Calculated properties

CaBi2O6 (P-31m, no. 162), Ba-for-Ca substitution (BaCa), 1 out of 6
functional: DSH
theoretical largest gap near EF: 3.795 eV
theoretical gap between the highest occupied and lowest unoccupied levels: 3.795 eV